compound, case, method, remark, result
fourth transition state in the aqueous cleavage of the Si-O bond of SiF3-OSi(OH)3 (a cluster model of SiO2) by H2SO4, "3 further explicit waters, etchant at 1 mol/L, its parts already together, associative path; at this point: Si-O breaks", ωB97M-V/SMD//B3LYP-D4, -, Si-O Wiberg bond order (bond to the leaving group) 0.03; intrinsic atomic orbital charge on the central Si 2.04 e; intrinsic atomic orbital charge on the leaving O -0.90 e
short-circuited thin-film capacitor of (001)-oriented P4mm BaTiO₃ contacted by the RuO₂ planes of two SrRuO₃(001) electrodes, "9 cation planes thick, ending in BaO, cubic perovskite SrRuO3 strained to fit the film, abrupt single-domain model, polarity named as it started", PBEsol on r2SCAN+rVV10 geometries, the same calculation in HSE06 missed its lab check; the film is so thin that its interfaces distort its middle; the film lost most of its polarization as it relaxed, electron barrier (interface that the polarization points away from) 0.46 eV; electron barrier (interface that the polarization points toward) 0.40 eV; hole barrier (interface that the polarization points away from) 1.32 eV; hole barrier (interface that the polarization points toward) 1.38 eV
the reaction Mo((CH3)3CN)2(N(CH3)2)2* → Mo((CH3)3CN)2(CH3NCH2)(N(CH3)2)* + H* on Mo(110) precovered with 9.1 NH per nm², 1.75 nm² cell, rev-vdW-DF2, "this method missed its lab check on clean surfaces' barriers; the layer rearranges into a higher form than its reference, and a lower one may exist", energy of the transition state relative to the gas-phase reactant -0.23 eV
a Mo vacancy near the interface of h-BN on monolayer MoS2, "3.1 Å into the monolayer MoS2 from interface 2, at a site bonded to 6 S", HSE06+D3(BJ), one site in one model; one charge is only metastable; the carrier is trapped on other atoms nearby; not converged with the cell's size; a broken-symmetry spin state; this method missed its lab check, transition level above valence band of monolayer MoS2 (+2/+1) -0.32 eV; transition level below conduction band of monolayer MoS2 (+2/+1) 2.44 eV; transition level above valence band of h-BN (+2/+1) 0.09 eV; transition level below conduction band of h-BN (+2/+1) 5.44 eV
the product complex of the gas-phase ligand exchange Ir(MeCp)(cod) + Al(CH3)3 → Ir(CH3)(cod) + Al(MeCp)(CH3)2, "singlet; cod: 1,5-cyclooctadiene", ωB97X-D3(BJ), -, Ir-C distance (bond that the reaction breaks) 2.27 Å; Ir-C Mayer bond order (bond that the reaction breaks) 0.85; Al-C distance (bond that the reaction breaks) 2.90 Å; Al-C Mayer bond order (bond that the reaction breaks) 0.09; Ir-C distance (bond that the reaction forms) 2.08 Å; Ir-C Mayer bond order (bond that the reaction forms) 1.02
amorphous SiO₂ with a monoclinic HfO₂(001) overlayer, O atom (bonded to 4 Hf at 2.13 to 2.26 Å; 3.3 Å from the defect's centre; 5.1 Å into the monoclinic HfO2 from the interface) at interstitial H (charge +1; 4.8 Å into the monoclinic HfO2 from the interface) in a stack, PBEsol ΔSCF on HSE06 geometries, atoms' shifts narrowly missed their lab check; one small model of the interface, core-level O 1s binding-energy shift (relative to the same atom without the defect) 0.16 eV; initial-state part of the O 1s shift (relative to the same atom without the defect) 0.19 eV; final-state (screening) part of the O 1s shift (relative to the same atom without the defect) -0.03 eV
adsorbate layer of (CH₃)₃CN on Mo₅Si₃(110) with Si termination, supercell area of 1.01 nm², r2SCAN+rVV10//rev-vdW-DF2, "not checked against measurements; the surface itself rearranges; at best metastable in rev-vdW-DF2; a forced packing, past saturation", "mean formation energy per adsorbate (6.0 per nm², against CH4(g), NH3(g) and H2(g)) 4.57 eV"
amorphous MoO3 with 4.1 OH per nm² (a model of molybdenum's native oxide), "tricarbonyl(trimethylenemethane)ruthenium adsorbed on a full inhibitor layer of (dimethylamino)trimethylsilane (bound by SiMe3(NMe2) + H* → SiC3H9* + C2H7N; 2.7 per nm²), less one molecule per cell,, 1.46 nm² cell", transition-state theory on HSE06-D3(BJ)//r2SCAN+rVV10, not checked against measurements; a structure isn't fully relaxed; one patch of a glass that a learned potential made; with estimated vibrations, Arrhenius activation energy of molecular desorption (250 °C) 0.67 eV; log10 of the rate constant of molecular desorption in s⁻¹ (150 °C) 9.5; log10 of the rate constant of molecular desorption in s⁻¹ (250 °C) 11.1; log10 of the rate constant of molecular desorption in s⁻¹ (350 °C) 12.1